* Al3GaSb2Bi2 (Fmm2, no. 42), -1% strain applied along the [010] axis: PET-OMat-S (machine-learned potential) (remark: without LO-TO splitting) highest phonon wavenumber at q = 0 (without LO–TO splitting) 306 1/cm
* YGaAl2N4 (Pmm2, no. 25): MACE-MPA-0+D3(BJ) (machine-learned potential) (remark: without LO-TO splitting) highest phonon wavenumber at q = 0 (without LO–TO splitting) 688 1/cm